DFT results

amorphous InGaZnO4 of low density (5.24 g/cm³), O atom (bonded to 3 In and 1 Zn; 3.84 Å from the defect) at an O vacancy (charge 0; the missing O was bonded to 1 In, 1 Ga and 1 Zn; nearest metals Zn at 1.7 Å, In at 1.7 Å, Ga at 2.8 Å, In at 3.1 Å and Ga at 3.3 Å)
functional: DFT-r2SCAN
remark: such values missed their lab check; a learned potential made the glass
quadrupole coupling C_Q of ¹⁷O: 2.26 MHz
field-gradient asymmetry η: 0.56